1. VPt on AlGaN2(000-1): r2SCAN with HSE06 band edges (remark: this method failed its lab check) electron barrier 2.17 eV, hole barrier 2.02 eV
2. orthorhombic Ca$_{2}$Ga$_{2}$O$_{5}$(010) covered by cubic Nb$_{3}$Au(110): r2SCAN+rVV10 shortest distance across 1.94 Å, interface dipole -0.28 eV
3. P63/mmc Ti3Al(10-10) on C2/c SrSiO3(11-1): r2SCAN+rVV10 shortest distance across 1.88 Å, interface dipole 0.53 eV
4. Mg in place of Ge or Si at the interface of Si0.5Ge0.5 on Si(001), 0.84×10¹⁴ per cm²: r2SCAN (remark: the alloy is an ordered stand-in) segregation energy (from the interior of Si) -0.50 eV, segregation energy (from the interior of Si0.5Ge0.5) 0.08 eV
5. cubic rhodium(110) covered by monoclinic alumina(100): r2SCAN+rVV10 (remark: this method missed its lab check) static permittivity of the film along the normal 8.12
6. rhombohedral Ba$_{2}$PCl(10$\bar{1}$4) covered by cubic MgPd(110): r2SCAN+rVV10 shortest distance across 2.60 Å, interface dipole 1.75 eV
7. In$_{x}$Al$_{1-x}$N (x = 0.0625)/gallium nitride heterojunction on GaN(0001): HSE06+SOC electron barrier from the first layer into the second -0.974 eV, computed first layer's gap 4.718 eV, computed second layer's gap 3.223 eV
8. CuZn/boron phosphide (001) interface: r2SCAN interface energy 1.30 J/m²
9. orthorhombic magnesium heptaboride (010) with a cubic ScPd$_{3}$(100) overlayer: r2SCAN+rVV10 with HSE06 band edges (remark: this method failed a lab check: a barrier's change between two metals on one substrate) electron barrier 1.22 eV, hole barrier 0.93 eV
10. Pt(001)/GaN(0001) interface with Ge on the Ga site, 1.42·10¹⁴ at./cm²: r2SCAN (remark: the cell has a built-in field; a lone dopant may differ; an idealized interface; this method failed its lab check on Si and Ge) electron barrier 1.40 eV, hole barrier 0.95 eV
11. Te_Si substitutional impurity at the Ti$_{5}$Si$_{3}$(10$\bar{1}$1)∥Si(001) interface, 1.69·10¹⁴ at./cm²: r2SCAN (remark: a lone dopant may differ; an idealized interface; this method failed its lab check) shift of the electron barrier (doped less clean) 0.06 eV
12. Cmcm Pd3S(110) on Fdd2 Ba3P4(100): r2SCAN+rVV10 with HSE06 band edges (remark: this method failed a lab check: a barrier's change between two metals on one substrate) electron barrier 0.53 eV, hole barrier 0.54 eV